Calculated properties

Calculations on interstitial titanium diffusion in wurtzite BeO (4+ charge state) with hybrid DFT (HSE06) (remark: In r2SCAN another form that isn't compact lies up to 0.1 eV below the one that the barrier counts from; this method missed its lab check) yield an E_mig (within the (0 0 1) plane) of 2.05 eV. Calculations on the InGeTe3 (10-14) surface (space group R-3) (top layer Te, then InTe and Ge, from the bulk band edges) with hybrid DFT (HSE06) yield an ionization potential (IP) of 5.67 eV. Calculations on a carbon dopant on an arsenic site (CAs) in cubic BAs with hybrid DFT (HSE06) yield a total spin moment for q = -1 of 0 Bohr magnetons. With r²SCAN with HSE06 band edges, we obtain for O vacancy in AgTaO3 (space group R-3c) (remark: further charges may be stable) a trap level Et − Ev (0/2+) of 2.76 eV and a trap depth Ec − Et (0/2+) of 0.61 eV. Calculations on the GeTe2 (100) surface (space group I-42d) (top layer half a plane of Ge, then 2 Te) with r²SCAN+rVV10 yield a calculated electronic band gap of the surface of 0.40 eV. With DFT (r2SCAN), we obtain for a chemically disordered alloy of Gd0.333Y2.667GaO6 (space group Cmc21) a mixing enthalpy of 0.6 meV atom⁻¹, a regular solution parameter Ω of 0.019 eV per shared site, a density of 5.67 g/cm³ and a deviation from Vegard's law, (V − V_Vegard)/V_Vegard of 0.0 %. With r²SCAN+rVV10, we obtain for the (001) surface of Al2SbAs (space group P-4m2) (ending in half a plane of Al over As and, on the other side, ending in half a plane of Al over Sb) an avg. surface energy γs of 1.11 J m⁻², an unoccupied surface-state position below the conduction band edge of 0.12 eV and a mean direction-averaged surface stress (tensile positive) of 0.1 N/m. Calculations on a nickel dopant on an indium site (NiIn) in KInBr4 (space group Pnna) with r²SCAN+rVV10 with HSE06 band edges (remark: further charges may be stable) yield an emission bandwidth at 300 K for hole capture by a center of charge -1 of 0.49 eV.